DFT results

Formula & Symmetry & System & Theory & Result \\
\hline
SrMgGe2O6 & C2/c & electrons & HSE06 with spin–orbit coupling & Seebeck coefficient at 900 K (doping 1e+18 per cm³) -517 μV/K; Seebeck coefficient at 900 K (doping 1e+19 per cm³) -321 μV/K; Seebeck coefficient at 900 K (doping 1e+20 per cm³) -142 μV/K \\
HgMgP4Sn2 & I-4, No. 82 & electrons in the conduction band & HSE06 with spin–orbit coupling & highest power factor over relaxation time (with a coefficient of at least 100 microvolt per K, 300 K) 1.3 ×10¹⁰ W/(m K² s); highest power factor over relaxation time (with a coefficient of at least 100 microvolt per K, 600 K) 3.5 ×10¹⁰ W/(m K² s) \\